DFT results

TiSnS₂Se₂ in P3m1, V_Se⁰ (site 1 of 2), 24-atom simulation cell, with respect to the elemental phases
functional: rev-vdW-DF2
remark: doubtful: it includes the strain energy of another functional's geometry
formation energy: 2.7 eV

CoCuSi₄ in R-3m, Coᵢ⁰, 24-atom simulation cell, with respect to the elemental phases
functional: r²SCAN+rVV10
formation energy: -0.3 eV

InAs in Imm2, V_In⁰, As-rich chemical potentials, 32 atoms per supercell, biaxial ε∥ = +2.25% in (110)
functional: r²SCAN+rVV10
remark: doubtful
formation energy: 3.2 eV

ScIn3N4 in Pm-3m, neutral Sc interstitial, 32-atom cell, from the pure elements
functional: DFT (PBEsol)
remark: doubtful
formation energy: 4.7 eV